Ba$_2$NiRh [No. 160] by DFT (r2SCAN) -> volume 34.1 Å3/atom